Simulation summary

We ran r2SCAN+rVV10 on InGeI3 (space group R-3) and found that its computed smallest direct gap is 1.35 eV.
We ran HSE06+D3 on As3Mg2Rb3Zn (space group Pmmn, no. 59) and found that its computed smallest direct gap is 1.90 eV, its computed band gap with SOC is 1.70 eV, its crystallographic density Dx is 4.27 g/cm³ and its energy relative to competing phases is -6 meV/atom.
We ran r2SCAN+rVV10 on Mn5O12Pb2 (space group P-1, no. 2) and found that its computed smallest direct gap is 1.88 eV.
When K2MgO4Sn (space group Pc, no. 7) is calculated with HSE06, the computed smallest direct gap is 4.36 eV, the computed band gap with SOC is 4.36 eV, the crystallographic density Dx is 3.37 g/cm³ and the energy relative to competing phases is 30 meV/atom.